First-principles data

| Crystal | Space group | System | Functional | Remark | Result |
|---|---|---|---|---|---|
| Au<sub>3</sub>CuSn<sub>4</sub> (100) surface | C2/m | slab thickness = 5.4 Å | PBEsol | doubtful | average DOS within approximately ±0.2 eV of the Fermi level 0.489 states/eV per atom |
| PtPdSi<sub>2</sub> (010) surface | P2<sub>1</sub>/m | slab thickness = 7.1 Å | PBEsol | - | average DOS within approximately ±0.2 eV of the Fermi level 0.366 states/eV per atom |
| 3R-TaS<sub>2</sub> | R3m | sheet, 4 monolayers | PBE+D3(BJ) | - | average DOS within approximately ±0.2 eV of the Fermi level 0.730 states/eV per atom |
| HfVGe | - | (001) film, roughly 7 angstroms thick, using the ordered phase's crystallographic axes | PBE | - | average DOS within approximately ±0.2 eV of the Fermi level 0.758 states/eV per atom |
| MnFeTe<sub>2</sub> (11-20) surface | P-3m1 | slab thickness = 4.1 Å | PBE | doubtful | average DOS within approximately ±0.2 eV of the Fermi level 1.159 states/eV per atom |
| HfPdSi | - | (001) film, thickness ~11 Å, Ni replacing the outermost Si atoms | LDA | - | average DOS within approximately ±0.2 eV of the Fermi level 0.716 states/eV per atom |
| kotulskite (PdTe) | P63/mmc | (11-20) surface, 6.3 Å film | PBE | - | average DOS within approximately ±0.2 eV of the Fermi level 0.463 states/eV per atom |
| TaNbC (11-20) surface | P3m1 | slab thickness = 6.2 Å | PBEsol | - | average DOS within approximately ±0.2 eV of the Fermi level 0.936 states/eV per atom |
| BeZrB (11-20) surface | P-6m2 | slab thickness = 5.1 Å | LDA | - | average DOS within approximately ±0.2 eV of the Fermi level 0.473 states/eV per atom |
| NbW<sub>2</sub>S<sub>6</sub> | Cm | sheet, 1 monolayer | rev-vdW-DF2 | - | average DOS within approximately ±0.2 eV of the Fermi level 0.360 states/eV per atom |
| VW2CN2 | Amm2 | (010) surface, 7.1 Å film | PBEsol | - | average DOS within approximately ±0.2 eV of the Fermi level 0.531 states/eV per atom |
| CrSi | P2<sub>1</sub>3 | - | PBE | - | average DOS within approximately ±0.2 eV of the Fermi level 1.028 states/eV per atom; spin polarisation in the vicinity of the Fermi level 9.88 %; max. atomic spin moment m<sub>s</sub> 0.423 μ_B |
| Re3Ni | - | (0001) film, about 9 Å thick, with Pt for the outermost Ni | MS2 | - | average DOS within approximately ±0.2 eV of the Fermi level 0.561 states/eV per atom |
| WMoN2 | Imm2 | (100) surface, 5.7 Å film | PBEsol | - | average DOS within approximately ±0.2 eV of the Fermi level 0.395 states/eV per atom |
| ZrTaC<sub>2</sub> (10-10) surface | R-3m | slab thickness = 4.6 Å | PBEsol | - | average DOS within approximately ±0.2 eV of the Fermi level 0.633 states/eV per atom |
| Nb2WMo2 | R-3m | (0001) surface, 13.8 Å film | PBE | - | average DOS within approximately ±0.2 eV of the Fermi level 0.766 states/eV per atom |
| Fe (001) surface | Fm-3m | slab thickness = 13.6 Å | PBEsol | doubtful | average DOS within approximately ±0.2 eV of the Fermi level 1.894 states/eV per atom |
| MgBi | P-6m2 | - | LDA | - | average DOS within approximately ±0.2 eV of the Fermi level 0.504 states/eV per atom |
| ordered NbW<sub>0.5</sub>Mo<sub>0.5</sub> | Cmm2 | - | PBEsol | - | average DOS within approximately ±0.2 eV of the Fermi level 0.650 states/eV per atom |
| AuCuSb | Pmm2 | - | r2SCAN+SOC | - | average DOS within approximately ±0.2 eV of the Fermi level 0.341 states/eV per atom |
| LiAg<sub>2</sub>Cd | - | (110) film, thickness ~9 Å, Pb replacing the outermost Cd atoms | PBE | doubtful | average DOS within approximately ±0.2 eV of the Fermi level 0.386 states/eV per atom |
| HfNbSe<sub>4</sub> | P2/m | sheet, 1 monolayer | optB86b-vdW | - | average DOS within approximately ±0.2 eV of the Fermi level 0.439 states/eV per atom |
| Fe2As | P4/nmm | (001) surface, 11.6 Å film | PBE | - | average DOS within approximately ±0.2 eV of the Fermi level 0.798 states/eV per atom; spin polarisation in the vicinity of the Fermi level -43.38 %; max. atomic spin moment m<sub>s</sub> 2.439 μ_B |
| Ti<sub>2</sub>CN (11-20) surface | P-3m1 | slab thickness = 9.0 Å | optB88-vdW | - | average DOS within approximately ±0.2 eV of the Fermi level 0.610 states/eV per atom |
| InPbTe<sub>2</sub> | - | (110) film, thickness ≈ 13 Å, indexed as {100} in the underlying cubic cell, Sr substituted for the outermost Pb | PBEsol | doubtful | average DOS within approximately ±0.2 eV of the Fermi level 0.315 states/eV per atom |
| LaNiBN (001) surface | P4/nmm | slab thickness = 22.4 Å | PBEsol | - | average DOS within approximately ±0.2 eV of the Fermi level 0.454 states/eV per atom |
| TaNiAl<sub>2</sub> (100) surface | I-4m2 | slab thickness = 5.6 Å | WC | - | average DOS within approximately ±0.2 eV of the Fermi level 0.710 states/eV per atom |
| Heusler ScCu<sub>2</sub>In (110) surface | Fm-3m | slab thickness = 8.9 Å | PBEsol | - | average DOS within approximately ±0.2 eV of the Fermi level 0.570 states/eV per atom |
| Cu<sub>2</sub>Al<sub>3</sub> (10-11) surface | R-3m | slab thickness = 4.9 Å | r²SCAN | doubtful | average DOS within approximately ±0.2 eV of the Fermi level 0.266 states/eV per atom |
| VMoNi<sub>4</sub> | C2/m | - | PBE | - | average DOS within approximately ±0.2 eV of the Fermi level 0.796 states/eV per atom |
| delta-Ni<sub>3</sub>Sb | - | - | revPBE | - | average DOS within approximately ±0.2 eV of the Fermi level 0.719 states/eV per atom |
| Co4HfZrSi4 | C2/m | (010) surface, 3.7 Å film | r²SCAN | - | average DOS within approximately ±0.2 eV of the Fermi level 0.763 states/eV per atom |